Calculated properties

crystal & symmetry & case & functional & result \\
\hline
CaLa5Te8 & I-4 & - & DFT-r2SCAN & work of adhesion at the interface with Mg(0001) calculated with the r2SCAN functional 0.46 J m⁻² \\
MgNi2O3 & Immm & partner: Mg(0001) & DFT-r2SCAN & work of adhesion at the interface with Mg(0001) calculated with the r2SCAN functional 1.41 J m⁻²; wetting ratio with the magnesium (0001) surface calculated using the r²SCAN meta-GGA 1.156; r2SCAN interface energy with Mg(0001) 0.34 J m⁻² \\